First-principles data

Calculations on MgCdS$_2$ (P4/mmm) with LDA yield a formation energy from the elements of -1.15 eV atom⁻¹.